DFT results

gas-phase dissociative ionization e⁻ + TaCl4(SMe) → TaCl3(SMe) + Cl⁺ + 2 e⁻ by r²SCAN-D4//ωB97X-D3(BJ) (remark: not checked against measurements) => thermochemical threshold at 0 K 16.77 eV
a-InGaZnO4 (low density, 5.53 g/cc), O atom (bonded to 1 Ga and 2 Zn; 3.81 Å from the defect) at an O vacancy (charge +2; the missing O was bonded to 1 In, 2 Ga and 1 Zn; nearest metals Ga at 2.1 Å, Ga at 2.2 Å, In at 2.5 Å, Zn at 2.8 Å and Ga at 3.7 Å) by r2SCAN (remark: such values missed their lab check; a learned potential made the glass; the sign means little, as η is near 1) => ¹⁷O quadrupole coupling constant (C_Q) 4.16 MHz, ηQ 0.94
isolated slab with 8 metal-atom layers built from bulk ferroelectric Pca21 HfO2 in the (011) orientation, polarization along c, 1 F⁻ adsorbed on the positive surface and 1 H⁺ on the negative surface per 37 Å² cell by r²SCAN on r²SCAN+rVV10 geometries (remark: not checked against measurements) => γ_surf (mean of both faces, relative to the crystal and free HF at 0 K) 1.11 J/m2, energy measured from the monoclinic (P21/c) bulk and a reservoir of free HF at 0 K 384.0 meV per cation, parent bulk phase energy with the monoclinic (P21/c) bulk set to zero 61.7 meV per cation
Si dangling bond (backed by one Ge, one O and one Si) with added CH3 near the interface of HfO2/SiO2 on Si0.75Ge0.25(001) strained to Si, d = 0.6 Å into Si0.75Ge0.25, measured from interface 1 (SiO2 on the upper (001) face of Si0.75Ge0.25) by r2SCAN (remark: one site in one model; this method missed its lab check) => equilibrium C-H bond length, charge state 0 1.087 Å, harmonic-approximation C-H stretch wavenumber ν̃ at q = 0 3121 1/cm, anharmonic ν(C-H), q = 0 3005 1/cm, harmonic ν̃(C–D) for defect charge 0 2292 1/cm, anharmonic stretch wavenumber of the C-D bond, charge 0 2228 1/cm
clean m-ZrO2(-111), O atom (bonded to C, and to Zr of the surface) of intact adsorbed HCOOH, at a coverage of 0.75/nm² by HSE06 ΔSCF on r²SCAN+rVV10 geometries (remark: its lab check passed, but had no case like this; at best metastable, as a reacted form is lower) => BE(O 1s) relative to E_vac of the surface prior to adsorption (single-line experimental calibration) 536.42 eV, O 1s BE shift from the substrate signal 1.24 eV
zinc oxide, substitutional Rh on the Zn site (Rh_Zn), spin magnetic moments of 2 and 3 μB in charge states +1 and 0, respectively by HSE06 (remark: a lower electronic state was found; one vibration describes it poorly; from an extrapolated curve; such values missed their lab check) => S (q = 0, from the q = +1 geometry) 53
clean Si0.5Ge0.5(001)-(2×1) surface, pseudomorphically strained to Si (−2.0% strain), reaction SiH2Cl2(g) → SiHCl2* + H* (dissociative adsorption; SiHCl2 goes to the Si atom and H to the Ge atom) at the two atoms of one dimer (bare Si and bare Ge), surface cell area 2.36 nm² by r²SCAN+rVV10 (remark: one random arrangement of the alloy) => Si-Si bond length of the newly formed bond in the product 2.32 Å, interatomic distance of the newly created H-Ge bond in the reaction product 1.54 Å
amorphous indium gallium zinc oxide with an atomic ratio of In:Ga:Zn = 1:3:2, Zn atom (neighbours O at 1.89, 1.90, 2.12 and 2.19 Å; nearest metal Ga at 2.87 Å; 3.87 Å from the defect) at an O vacancy (charge +1; the missing O was bonded to 2 Ga and 1 Zn; nearest metals Ga at 1.9 Å, Ga at 1.9 Å, Zn at 2.8 Å, Ga at 3.2 Å and Ga at 3.3 Å) by r2SCAN (remark: a learned potential made the glass; this form is never the stable one in HSE06) => local s spin magnetization inside the PAW sphere -0.001 electrons, p component of the local spin magnetization in the PAW sphere -0.001 electrons, net spin of d character in the atom's projector augmented-wave sphere 0.001 electrons
uncovered TiN(100) compared with amorphous SiO2 having an OH density of 4.1 nm⁻², initial uptake of tricarbonyl(cycloheptatriene)molybdenum after the inhibitor butylphosphonic acid (100 Pa; a full layer wherever it stays), gas-phase precursor at a pressure of 10 Pa by transition-state theory on optB88-vdW//r²SCAN+rVV10 (no better than guessing on published processes) (remark: r2SCAN+rVV10 missed its lab check on sticking probabilities; first steps on ideal surfaces, not a film's selectivity; one patch of a glass that a learned potential made; the slab has a lower form; this approach missed its lab check on selectivity; uptake on SiO2 is rough; uptake on TiN(100) is rough) => lg of the uptake rate on TiN(100) relative to that on SiO2, at 150 °C -92.2, lg of the uptake rate on TiN(100) relative to that on SiO2, at 250 °C -75.3, lg of the uptake rate on TiN(100) relative to that on SiO2, at 350 °C -63.7
hcp titanium, substitutional Ge dopant (Ge_Ti) by r2SCAN (remark: the same calculation in PBEsol missed its lab check) => relaxation volume -5.0 Å3, biaxial strain coefficient of the formation energy, (001) plane, tensile strain positive 54 meV/%, strain derivative of the defect formation energy under uniaxial tension along [100] 17 meV/%
substitutional S at the Al site 4.2 Å below the Al/Ni-terminated NiAl(110) surface by RPBE on rescaled rev-vdW-DF2 geometries (remark: the same calculation in rev-vdW-DF2 missed its lab check on pure metals) => E_sub (S from H2S(g) − H2(g), Al to Al(s)) 2.84 eV
reaction Mo(C2H4)Cp2Cl* → MoCp2Cl* + C2H4* on Mo(110) by rev-vdW-DF2 (remark: this method puts whole depositions too far uphill) => ΔEr (each adsorbed species calculated separately) -0.04 eV
amorphous TiO2, reaction Ti-O + NH3 → Ti-NH2 + H-O of one molecule with one Ti-O bond, lowest found in a search over such bonds by PBE0-D3(BJ) on r²SCAN+rVV10 geometries (remark: the same calculation in r2SCAN+rVV10 missed its lab check on reaction energies; a learned potential made the glass; the search is unsure in glasses with a metal; the attacked bond doesn't fully break) => energy of reaction from the separated gas molecule and glass, negative when energetically favored -0.41 eV
BSG dielectric containing four boron atoms per 15 silicon atoms (represented by Si30B8O72), one H2 molecule, single-cell bottleneck in a ring containing 8 silicon and 8 oxygen atoms, center-to-nearest-atom distance 2.09 Å in the pristine glass, closest approach 2.41 Å between H and O by transition-state theory on r²SCAN+rVV10 (remark: not checked against measurements; the glass is a bond-switching model; uncertain by an order of magnitude or more; a real film may be far more permeable) => log10 of that cell's dilute-gas permeability in mol/(m s Pa) at 25 °C -18.1, log10 of that cell's dilute-gas permeability in mol/(m s Pa) at 200 °C -16.0, log10 of that cell's dilute-gas permeability in mol/(m s Pa) at 400 °C -14.8, log10 of that cell's dilute-gas permeability in mol/(m s Pa) at 900 °C -13.6
the reaction Mo(CO)2* → Mo(CO)* + CO* on Mo/N-terminated β-Mo2N(001) by harmonic transition-state theory on r²SCAN+rVV10//rev-vdW-DF2 (remark: the same calculation in rev-vdW-DF2 missed its lab check on barriers; the saddle has no imaginary mode on a rigid slab) => log10 kb (s⁻¹ per site, unit coverages) at 300 °C 11.5
the gas-phase ion-pair formation e⁻ + SiHFCl2 → SiHFCl⁺ + Cl⁻ + e⁻ by B2GP-PLYP-D3(BJ)//ωB97X-D3(BJ) (remark: not checked against measurements) => thermochemical threshold at 0 K 9.29 eV
gas-phase dissociation AlMe3(CO) → AlMe3 + CO by r²SCAN-D4//ωB97X-D3(BJ) (remark: not checked against measurements) => dissociation energy at 0 K 0.37 eV
α-cristobalite SiO2(101) with 4.9 single silanols per nm², C atom (in C8H21HfO4; bonded to 2 H, O and C; C-O 1.42 Å, C-C 1.51 Å; one of 3 alike) of reacted Hf(OEt)4 (turned into C8H21HfO4 (with H from the slab, on O)), coverage 0.61 per nm² by PBEsol ΔSCF on r²SCAN+rVV10 geometries (remark: its lab check passed, but had no case like this; other products may be lower) => BE(C 1s) relative to E_vac of the surface prior to adsorption (single-line experimental calibration) 291.31 eV
tetragonal tantalum phosphide (space group I4_1md), freestanding 0.66 nm (100) film, 4-layer slab at 300 K, current in the [001] direction by PBEsol on rescaled r²SCAN geometries (remark: not checked against measurements) => Sharvin conductance per unit width with EF shifted by -0.2 eV 1.43 G₀/nm, Sharvin conductance per unit width with EF shifted by -0.1 eV 1.26 G₀/nm, Sharvin conductance per unit width with EF shifted by +0.1 eV 2.44 G₀/nm, Sharvin conductance per unit width with EF shifted by +0.2 eV 3.32 G₀/nm
gas-phase dissociative electron attachment e⁻ + AlH2(iBu) → AlH(iBu) + H⁻ by B2GP-PLYP-D3(BJ)//ωB97X-D3(BJ) (remark: not checked against measurements) => thermochemical threshold at 0 K 2.99 eV
W_Rh defect 4.3 Å beneath the Al/Rh-terminated (110) surface of RhAl by r²SCAN+rVV10 on rescaled rev-vdW-DF2 geometries (remark: the same calculation in rev-vdW-DF2 missed its lab check on pure metals) => substitutional formation energy E_form (W supplied by solid tungsten, Rh removed to solid rhodium) 3.72 eV
amorphous Ga-Zn-O with Ga:Zn = 1:2, O atom (bonded to 1 Ga and 3 Zn at 1.94 to 2.11 Å), non-defective cell, melt-quench realization 2 by HSE06 on r²SCAN geometries (remark: such values missed their lab check; a learned potential made the glass) => ¹⁷O quadrupole coupling constant (C_Q) 2.80 MHz
gas-phase reaction SiH3(NMe2) → SiH2 + HNMe2 by transition-state theory on ωB97M-V//PBE0-D3(BJ) (remark: not checked against measurements) => log10 of the high-pressure-limit rate constant in s⁻¹ at 200 °C -17.3, log10 of the high-pressure-limit rate constant in s⁻¹ at 300 °C -11.9, log10 of the high-pressure-limit rate constant in s⁻¹ at 400 °C -8.1
the gas-phase dissociative electron attachment e⁻ + InH2(OEt) → InH2 + OEt⁻ by r²SCAN-D4//ωB97X-D3(BJ) (remark: not checked against measurements) => thermochemical threshold at 0 K 1.61 eV